At the HISS level, an In–H defect pair (In_Hf–Hᵢ) in monoclinic HfO₂ (P2₁/c) (net spin 1 μB at charge +1 and 0 μB at charge 0) (remark: such values missed their lab check) shows a vertical transition energy for radiative electron capture, initial charge state +1 of 4.07 eV.

According to HISS, a Li–vacancy defect pair (Li_Ga–Vac_O) in beta-Ga₂O₃ (C2/m) (on the Ga site with 6 O neighbours at a mean 2.00 Å and the O site with 3 Ga neighbours at a mean 1.87 Å, net spin 1 μB at charge -1 and 0 μB at charge -2, in a metastable form at charge -1) (remark: one charge is never the lowest (negative U); such values missed their lab check) has a vertical transition energy for radiative electron capture, initial charge state -1 of 0.51 eV and a vertical optical ionization energy, electron to the conduction band, initial charge state -2 of 3.58 eV.